Computed values

compound; space group; theory; volume [Å^3/atom]
CuZnAlTe3 (copper zinc aluminum telluride); #8; r2SCAN+rVV10; 27
intermetallic SrUPt2; #59; r2SCAN meta-GGA; 25